Calculated properties

When Nb4Ga3Al (Pmmm) is calculated with MACE-MPA-0 (machine-learned potential), the volume is 17 Å³/atom. We ran r²SCAN on La2TiRuO6 (P4/mmm, no. 123) and found that its volume is 12 Å³/atom.